DFT results

With DFT (PBEsol), we obtain for Co3Cu2 [R-3m] a formation energy from the elements of 0.06 eV per atom.

With HSE03, we obtain for Zr3Ru3Si2Ge [P-62m] (P-62m order with 42% unlike pairs) a calculated band gap Eg of 0.00 eV.

Calculations on PbMg2O3 [Immm] with TM yield a harmonic mean of the directional hole effective masses of 0.452 m_e.

Calculations on FeCo4Ga5 [P4/mmm] with DFT (PBEsol) yield a net magnetic moment μ of 0.00 μ_B/atom.

Calculations on Zn2CrSe4 [P-42m] with DFT-LDA yield a density of electronic states g(E) within roughly 0.2 eV on either side of the Fermi level of 0.390 states/eV per atom, a spin polarisation near the Fermi level of 100 % and a largest on-site spin moment of 1.938 Bohr magnetons.

Calculations on V5Co6Si [Cmmm] with r2SCAN meta-GGA yield a crystal density of 7.490 g/cm^3, an average nearest-neighbour interatomic distance of 2.451 angstrom, an a of 4.035 angstrom, a cell length b of 12.13 angstrom, a unit cell dimension c of 5.766 angstrom and a mean bond length between the Co site and its 8 nearest neighbours of 2.482 angstrom.

With DFT (PBEsol), we obtain for Mg4CoCu3 [P4/mmm] a volume of 14.6 Å³/atom.

With r2SCAN meta-GGA, we obtain for La2Hf2O5Se2 [I4/mmm] (-1.5% biaxial strain in the (001) plane) a calculated min. direct gap of 2.156 eV.

With HSE06 hybrid DFT, we obtain for Ba2BiTaO6 [C2/m] an electron effective mass of 0.49 m_e.

Calculations on ZrMn6GaGe5 [P-6m2] with vdW-DF-cx yield a calculated band gap Eg of 0.00 eV.

With revTPSS, we obtain for ScHfSb [P4/nmm] a formation energy from the elements of -0.75 eV per atom.

Calculations on molybdenum disulfide [P-6m2] with GW (G0W0@r2SCAN) yield a calculated min. direct gap of 2.173 eV and a median photon energy of the optical transitions of 4.719 eV.